First-principles data

r²SCAN run on monoclinic W2Mo5 in C2/m, at 2.5 gigapascals finished: volume = 16 Å³ per atom
GGA-PBE run on tetragonal Ba2ScNbO6 in P4/mmm finished: volume = 14 Å³ per atom
SCAN run on tetragonal Zr4Cr2C3N3 in P4mm, FM spin arrangement (remark: doubtful: the cell isn't fully relaxed) finished: volume = 12 Å³ per atom
CHGNet 0.3.0 (machine-learned potential) run on orthorhombic WAg in Cmmm finished: volume = 17 Å³ per atom